formula  space group  case  theory  remark  result
amorphous Ga-Zn oxide (Ga:Zn = 1:1)  -  Ga atom (bonded to 4 O at 1.82 to 1.85 Å), defect-free, quenched sample 8  r²SCAN  such values missed their lab check; a learned potential made the glass; the sign means little, as η is near 1  quadrupole interaction constant C_Q of the ⁷¹Ga nucleus -12.1 MHz; electric field gradient asymmetry parameter 0.91
N-decorated V_O near the interface of HfO₂/SiO₂/Si(001)  -  0.1 Å into the amorphous SiO2 from interface 1, the upper (001) face of Si against SiO2  TASK  one site in one model; the same calculation in HSE06 missed its lab check  (+1/0) charge transition level above the Si VBM 0.08 eV
C  Fd3̄m, no. 227  Tc substitutional (Tc_{C}), net spin 1 μB at charge 0 and 0 μB at charge -1  HSE06  such values missed their lab check  E(q = 0, Req of q = -1) − E(q = 0, Req of q = 0) 0.03 eV; dimensionless Huang–Rhys coupling constant S for the defect relaxing in charge state 0 from its charge -1 geometry 0.34; effective mode energy in charge state 0, one-dimensional 0/-1 configuration coordinate 89 meV; E(q = -1, Req of q = 0) − E(q = -1, Req of q = -1) 0.03 eV; dimensionless Huang–Rhys coupling constant S for the defect relaxing in charge state -1 from its charge 0 geometry 0.35; effective mode energy in charge state -1, one-dimensional 0/-1 configuration coordinate 91 meV
OH-terminated amorphous SiO₂ (4.1 OH nm⁻²)  -  band of the Si-O stretch of OH bonded to Si (mixed with the bend of OH bonded to Si; motion of the slab's own bonds; the higher in wavenumber of 2 such; one mode per cell) at the reacting site after the step O-H* + Si(nPr)Cl3 → O-Si(nPr)Cl2* + HCl, 1.5 nm² cell  PBEsol  not checked against measurements; one small patch, and a learned potential made the glass; the product may have lower forms; rough, from few k-points  IR intensity per cell summed over both in-plane directions 34 km/mol
N dopant at the O site of amorphous Ga-Zn-O with cation ratio Ga:Zn = 1:2  -  at an O site originally bonded to Ga at 1.77 Å, Zn at 1.90 Å, Zn at 1.96 Å  r²SCAN  a learned potential made the glass; not checked against measurements, and a related check on crystals missed; one site in one model  energy change on filling the oxygen vacancy from ½N₂ (charge 0 before and -1 after, Fermi level at the conduction band edge, negative if favourable) 0.57 eV; energy change on filling the oxygen vacancy from ½N₂ (charge +2 before and -1 after, Fermi level at the conduction band edge, negative if favourable) -0.36 eV
wurtzite AlN  P63mc  Ti on Al's site next to interstitial H, charge -2, spin 1, about Cs symmetry, nucleus: Ti with 1 H at 1.76 Å and 4 N at 2.11 to 2.19 Å, part of the defect and with the most spin  HSE06  transition-metal guests' couplings missed their lab check; the orbital term is left out, and may be large  A_dip(⁴⁷Ti) (A∥ = A_iso + 2A_dip) -1.46 MHz
fully strained Si₀.₅Ge₀.₅ epilayer on (001)-oriented silicon  -  Ge atom (bonded to 2 Si at 2.40 to 2.55 Å and 1 Ge at 2.46 Å; 2.0 Å from the defect's centre; 6.3 Å into the Si0.5Ge0.5 from the interface) at a Ge vacancy (charge 0; 4.9 Å into the Si0.5Ge0.5 from the interface) in a stack  HSE06 ΔSCF  atoms' shifts narrowly missed their lab check; one small model of the interface  Ge 2p CLS vs. the same atom with the defect absent -0.04 eV
titanium interstitial in amorphous La₂O₃  -  charge +4, Fermi level at mid-gap, mean over cells' lowest sites  PBEsol on r2SCAN geometries  not checked against measurements; a learned potential made the glass; the glass settled further in some cells; this method may prefer other sites  solution energy relative to bulk Ti -5.33 eV; E_sol (ref. free Ti atom) -11.15 eV
NiCl₂* scission to NiCl* + Cl* over Ni-terminated δ-phase Ni₂Si (100) (lattice axes b < a < c) carrying 3.8 preadsorbed N(CH₃)₂ per nm²  -  1.05 nm² cell  harmonic transition-state theory on r2SCAN+rVV10//rev-vdW-DF2  the same calculation in rev-vdW-DF2 missed its lab check on clean surfaces' barriers; the surface itself rearranges; the layer rearranges into a higher form than its reference, and a lower one may exist  log10 kf(200 °C) in s⁻¹ 11.6; log10 kf(300 °C) in s⁻¹ 11.9; log10 kf(400 °C) in s⁻¹ 12.0; log₁₀ of the reaction probability per gas-surface collision at 300 °C, without blocking by the layer 0.0
amorphous Ga-Zn oxide (Ga:Zn = 2:1)  -  Ga atom (bonded to 4 O; 3.14 Å from the defect) at interstitial H (charge +1; as a hydroxyl; nearest metals Ga at 2.4 Å, Zn at 2.5 Å, Zn at 2.6 Å, Ga at 2.8 Å and Ga at 3.1 Å)  r²SCAN  such values missed their lab check; a learned potential made the glass  quadrupole interaction constant C_Q of the ⁷¹Ga nucleus -22.7 MHz; electric field gradient asymmetry parameter 0.85
a free-standing (001) film of 6 cation layers cut from antipolar orthorhombic (Pbca) Hf0.5Zr0.5O2  -  indexed on a 10.0 × 5.2 × 5.1 Å cell, Hf and Zr in alternate planes, bare, doped with 2 Gd for Hf and 1 O vacancy per 53 Å² cell, dopants in the outermost cation layer  PBEsol on r2SCAN+rVV10 geometries  not checked against measurements; includes a lasting rearrangement of the host  dopant formation energy with bixbyite Gd₂O₃ as source and monoclinic HfO₂ as sink -0.395 eV per Gd; doping-induced change in the vacuum level difference (dopant-side surface minus opposite surface) -0.16 eV
AlTi  P4/mmm, no. 123  He interstitial (Heᵢ), most stable site, He taken from He gas  PBEsol on rescaled r2SCAN geometries  not checked against measurements; run without spin, though r2SCAN would give the crystal moments  solution energy without ZPE correction 3.29 eV; energy of dissolution (r2SCAN ZPVE included) 3.40 eV
amorphous phase of In-Ga-Zn-O with 4:1:1 cation stoichiometry  -  Ga atom (bonded to 5 O; to 4 O without the defect; 2.29 Å from the defect) at interstitial H (charge +1; as a hydroxyl; nearest metals Ga at 2.3 Å, Ga at 2.6 Å, In at 2.7 Å, Zn at 3.2 Å and In at 3.2 Å)  r²SCAN  not checked against measurements; a learned potential made the glass; without the cell's charged background, about 0.2 eV higher per unit of positive charge; with the core hole its sign may differ  initial-state ΔBE(Ga 1s) vs. the Ga mean in the defect-free film -0.04 eV; initial-state contribution to the Ga 1s binding energy shift, referenced to the same atom with no defect present 0.17 eV
amorphous In-Ga-Zn oxide (In:Ga:Zn = 2:3:1)  -  O atom (bonded to 3 Ga; 3.09 Å from the defect) at an O vacancy with one H 2.1 Å away (charge -1; as H on metal; the missing O was bonded to 1 In and 2 Ga; the metals nearest to the vacant site are Ga at 1.6 Å, Ga at 1.6 Å, In at 2.3 Å, Ga at 3.5 Å and Ga at 3.8 Å)  r²SCAN  not checked against measurements; a learned potential made the glass; metals trap two of the electrons, and in HSE06 such forms are almost never as stable as charge +1; without the cell's charged background, about 0.2 eV higher per unit of positive charge; with the core hole its sign may differ  initial-state ΔBE(O 1s) vs. the O mean in the defect-free film -0.16 eV; initial-state contribution to the O 1s binding energy shift, referenced to the same atom with no defect present -0.15 eV
monoclinic ZrO2  P21/c  Mg on Zr's site next to Ti on Zr's site, charge -1, spin 1/2, about C1 symmetry, nucleus: Ti with 7 O at 1.78 to 2.51 Å, part of the defect, 4.22 Å from the atom with the most spin  PBEsol on HSE06 geometries  not checked against measurements; this charge is never the stable one  CQ(⁴⁷Ti) 21.1 MHz
reaction of TiH₂Cl₂ with H₂ to form TiH₃Cl and HCl in the gas phase  -  -  collision-limit rate theory on ωB97M-V//ωB97X-D3(BJ)  this method missed its lab check on rates; no saddle was found, and the real rate may be far lower  log10 of the upper-bound bimolecular rate constant in cm³/(molecule·s) at 100 °C (high-pressure limit) -34.9; log10 of the upper-bound bimolecular rate constant in cm³/(molecule·s) at 200 °C (high-pressure limit) -29.3; log10 of the upper-bound bimolecular rate constant in cm³/(molecule·s) at 300 °C (high-pressure limit) -25.6; log10 of the upper-bound bimolecular rate constant in cm³/(molecule·s) at 400 °C (high-pressure limit) -23.0
amorphous In-Ga-Zn oxide (In:Ga:Zn = 2:1:2)  -  hydroxyl's O at an O vacancy holding two H (charge +2)  HSE06 ΔSCF on r2SCAN geometries  a learned potential made the glass; some sites aren't minima in HSE06; some sites include a lasting rearrangement of the glass  site-to-site variation (1σ) in the O 1s core-level shift across 7 sites 0.31 eV
HCOOH* → HCO* + OH* on CH₂CHCH₂-precovered Mo(110) (2.7 CH₂CHCH₂/nm²)  -  1.12 nm² cell  rev-vdW-DF2  not checked against measurements  energy change of the surface reaction, each species adsorbed on its own -1.46 eV
elementary step Ni(CH₂CHCH₂)₂* → Ni(CH₂CHCH₂)(CH₂CHCH)* + H* on NiAl(110) (Al/Ni termination, C₂H₅ precoverage 5.3 nm⁻²)  -  0.94 nm² cell  RPBE//rev-vdW-DF2  the layer has a lower arrangement that the search missed; the layer rearranges into a higher form than its reference, and a lower one may exist; the reactant is unbound in this method, so this means little  activation energy from the adsorbed reactant 3.55 eV
ordered Mg₀.₇₅Cd₀.₂₅Te  P4̄3m, no. 215  substitutional In impurity at the Mg site (In_{Mg}), an ordered alloy  DD-RSH-CAM  this method missed its lab check  highest stable charge q 1 e; minimum stable charge state -1 e
pristine nickel (111) substrate  -  Cl atom (in ClMoO2; bonded to Mo) of reacted MoO2Cl2 (split into ClMoO2 (on Ni) and Cl (on Ni)), coverage 1.20 per nm²  RPBE ΔSCF on r2SCAN+rVV10 geometries  not checked against measurements; other products may be lower  ΔBE(Cl 2p3/2) vs. Cl bonded to Mo in MoO₂Cl₂(g) (adsorbate-free surface work function Φ added) -3.04 eV
a Ge dangling bond (backed by three Ge) with B in place of the Ge near the interface of HfO2 on Ge(001)  -  0.6 Å into the Ge from interface 2, the lower (001) face of Ge against HfO2  r²SCAN  one site in one model; not checked against measurements  passivation reaction energy (negative if exothermic) exchanging atoms with α-rhombohedral B and Ge (Fermi level at mid-gap of Ge) 1.46 eV
CaF2  Fm-3m  Na on Ca's site next to a vacancy of F, in its lowest form at each charge  HSE06  not checked against measurements  change in defect formation energy at -1.5% volumetric strain under hydrostatic deformation, charge state 0 -3 meV; change in defect formation energy at +1.5% volumetric strain under hydrostatic deformation, charge state 0 -4 meV; ΔEf at -2% biaxial strain in the (001) plane, lowest-energy defect orientation, q = 0 -35 meV; ΔEf at +2% biaxial strain in the (001) plane, lowest-energy defect orientation, q = 0 -35 meV; strain-induced shift in formation energy for the lowest-energy defect orientation, uniaxial stress along [110], -1% strain, q = 0 -4 meV; strain-induced shift in formation energy for the lowest-energy defect orientation, uniaxial stress along [110], +1% strain, q = 0 -4 meV
splitting of chemisorbed Rh(C₂H₄) into a rhodium adatom and adsorbed C₂H₄ on Rh(100)  -  -  RPBE//rev-vdW-DF2  an earlier saddle may be higher  activation energy from the adsorbed reactant 0.65 eV
nitrided SiO₂/4H-SiC (polar faces)  -  O atom (bonded to 2 Si at 1.61 to 1.62 Å with an angle of 136°; 2.2 Å from the defect's centre; 2.2 Å into the amorphous SiO2 from the interface at the C face (000-1) of 4H-SiC) at an O vacancy (charge 0; 3.4 Å into the amorphous SiO2 from the interface at the C face (000-1) of 4H-SiC) in a stack  r2SCAN ΔSCF on HSE06 geometries  atoms' shifts narrowly missed their lab check; one small model of the interface  O 1s binding energy shift relative to the average inside the defect-free amorphous SiO₂ -0.36 eV
Ruddlesden-Popper Sr₅Ti₄O₁₃ with Sr-site Ca substitution (x = 2/2 per formula unit)  -  lowest arrangement found, stress-free, space group Cc, the ideal Ruddlesden-Popper cell's axes a ≤ b  r2SCAN+rVV10  not checked against measurements  lattice constant a 3.891 Å; cell length b 3.891 Å; c 35.425 Å; cell volume per formula unit 268.19 Å³; average bond angle at anions shared by neighboring octahedra 172.0 deg; maximum deviation of the cell angles from 90° 0.2 deg
tetragonal (P42/nmc) Hf0.5Zr0.5O2 with uncompensated vacancies on 1.56% of the O sites  -  clamped to the polar phase's (001) plane at 0% biaxial strain, in its own lowest orientation, one quasi-random Hf16Zr16O63 cell  HSE06 on r2SCAN+rVV10 geometries  not checked against measurements  calculated electronic band gap (counting any defect levels) 2.30 eV
HfZrO4  Pc  Mn on Hf's site, polar orthorhombic phase, Hf and Zr in alternate (001) planes, charge -2, spin 5/2, about C1 symmetry, nucleus: O with 2 Zr at 2.07 to 2.20 Å, 1 Hf at 2.15 Å and 1 Mn at 2.34 Å, 2.34 Å from the atom with the most spin  r2SCAN on HSE06 geometries  -  ¹⁷O nuclear quadrupole coupling e²Qq/h -1.57 MHz; net spin within the atom's Voronoi cell 0.037 electrons
step SiH₃Cl* → SiH₃* + Cl* on O-precovered CsCl-type RuSi(110) (Ru/Si termination, 13.4 O nm⁻²)  -  0.97 nm² cell  harmonic transition-state theory on r2SCAN+rVV10//rev-vdW-DF2  the same calculation in rev-vdW-DF2 missed its lab check on clean surfaces' barriers; the surface itself rearranges; the layer rearranges into a lower form than its reference; it may split as it lands; the layer has a lower arrangement that the search missed; the barrier may be too high, as the path starts above the reactants' lowest state; counts from the reactant's rearranged layer; the top may be too high, as its layer is in a higher form than the reactant's; may include a further rebuilding of the surface  log10 kf(200 °C) in s⁻¹ -14.4; log10 kf(300 °C) in s⁻¹ -9.9; log10 kf(400 °C) in s⁻¹ -6.8
ordered Ga₀.₅Al₀.₅Sb  P4̄m2, no. 115  substitutional Ge impurity at the Ga site (Ge_{Ga}), an ordered alloy, with the pure elements as reservoirs  HSE06  not checked against measurements  E_form (EF at midgap) 1.01 eV; stable charge state q at midgap EF 1 e; ΔEf(q = +1) with the Fermi energy at the VBM 0.46 eV
monoclinic Ga₂O₃  -  Sn–O defect pair (Sn_{Ga}–Oᵢ), charge 0, spin 1/2, on the Ga site with 6 O at a mean 2.00 Å, about C1 symmetry  DD-PBE0 on HSE06 geometries  this charge is never the stable one  total gallium spin population -0.02 electrons; total oxygen spin population 1.03 electrons; total tin spin population -0.01 electrons
conversion of gaseous HfI₄ + SiCl₄ + 4 H₂ into solid HfSi and gaseous 4 HCl + 4 HI  -  -  RPBE//rev-vdW-DF2  this method missed its lab check, putting depositions too far uphill  reaction energy (electronic) 6.14 eV; Gibbs free energy change at 200 °C for gaseous reactants and products each at 1 bar 4.57 eV; Gibbs free energy change at 300 °C for gaseous reactants and products each at 1 bar 4.26 eV; Gibbs free energy change at 400 °C for gaseous reactants and products each at 1 bar 3.96 eV